Simulation summary

[PBEsol] α-cristobalite SiO2(101) surface with 4.9 single silanol groups per nm², band of the O-H stretch of OH bonded to Ru and Si (one mode per cell) at the reacting site before the step O-Ru(C5H5)* + H2O + H2O → O-Ru(OH)* + CpH + H2O (earlier: RuCp2 binds at O-H and loses Cp as CpH), cell covering 1.6 square nanometres (remark: not checked against measurements; rough, from few k-points): I_IR per cell (in-plane, x + y) = 73 km/mol